Simulation summary

r2SCAN+rVV10 run on MnNbS4 (manganese niobium sulfide) in C2/m finished: states at the Fermi level per eV per atom of its element (Mn 3d) = 0.35, states at the Fermi level per eV per atom of its element (Nb 4d) = 0.73, states at the Fermi level per eV per atom of its element (S 3p) = 0.19
r2SCAN run on MgRuSi2 in Cmcm finished: states at the Fermi level per eV per atom of its element (Ru 4d) = 0.35, states at the Fermi level per eV per atom of its element (Si 3p) = 0.087
r2SCAN run on V-Co-Zn compound VCo3Zn2 in Cmmm finished: states at the Fermi level per eV per atom of its element (V 3d) = 0.42, states at the Fermi level per eV per atom of its element (Co 3d) = 0.39, states at the Fermi level per eV per atom of its element (Zn 3d) = 0.017
r2SCAN run on Zr3P (zirconium phosphide) in P42/n finished: states at the Fermi level per eV per atom of its element (Zr 4d) = 0.81, states at the Fermi level per eV per atom of its element (P 3p) = 0.093
r2SCAN run on Mn2Pd8S (manganese palladium sulfide) in P4/mmm finished: states at the Fermi level per eV per atom of its element (Mn 3d) = 0.17, states at the Fermi level per eV per atom of its element (Pd 4d) = 0.37, states at the Fermi level per eV per atom of its element (S 3p) = 0.46
r2SCAN run on Ti3VIn2 in P-3m1 finished: states at the Fermi level per eV per atom of its element (Ti 3d) = 0.96, states at the Fermi level per eV per atom of its element (V 3d) = 0.86, states at the Fermi level per eV per atom of its element (In 5s) = 0.007, states at the Fermi level per eV per atom of its element (In 5p) = 0.065
r2SCAN run on Sc-In compound ScIn in P4/mmm finished: states at the Fermi level per eV per atom of its element (Sc 3d) = 0.82, states at the Fermi level per eV per atom of its element (In 5s) = 0.019, states at the Fermi level per eV per atom of its element (In 5p) = 0.17
r2SCAN+rVV10 run on LaY2AcSe4 in P2/m finished: states at the Fermi level per eV per atom of its element (La 5d) = 0.82, states at the Fermi level per eV per atom of its element (La 4f) = 0.23, states at the Fermi level per eV per atom of its element (Y 4d) = 0.59, states at the Fermi level per eV per atom of its element (Ac 6d) = 0.69, states at the Fermi level per eV per atom of its element (Ac 5f) = 0.16, states at the Fermi level per eV per atom of its element (Se 4p) = 0.067